{"formula": "aqueous C4H8NO4⁺", "case": "singlet, protonated at amine N and carboxyl O ×2; ligand, in any protonation state: L-aspartate", "xc": "ωB97M-V/SMD//B3LYP-D4 with 12 explicit outer waters", "mean total intrinsic atomic orbital charge on the outer waters [e]": 0.30}
{"formula": "aqueous [W(OH)3(H2O)3]⁺", "case": "octahedral, triplet", "xc": "ωB97M-V/SMD//B3LYP-D4 with 12 explicit outer waters", "mean total intrinsic atomic orbital charge on the outer waters [e]": 0.36}